Calculated properties

## CuAu-I ordered In0.5Ga0.5As, Si-vacancy pair (Si_In–V_In), layer-by-layer In/Ga ordering on (001) in place of the nearly random real alloy, charge q = -1, Cs-symmetric
r²SCAN results
average distance between the defect Si and its 4 neighbouring As atoms in a supercell of 64 lattice sites sampled at a single k-point: 2.432 angstrom
total spin moment m_spin: 1 Bohr magnetons